Within HSE06, Na6Si2O7 (P2/c) is found to have a computed band gap of 5.0 eV.